DFT results

Si$_{0.52}$Al$_{0.48}$O$_{1.39}$N$_{0.25}$ glass | HSE06 (remark: a learned potential made the glass) | calculated energy gap including band tails 4.711 eV